1. Al2 Hf1 Ru1 [F-43m]: PBEsol+DMFT largest screened d-shell local moment in the paramagnetic phase 0.038 μB, max. d-shell μ_inst 1.466 μB
2. C1 Ga2 Ti6 [P4/mmm], -1% strain applied along the [001] axis: PBEsol cell volume per atom 14.7 Å^3/atom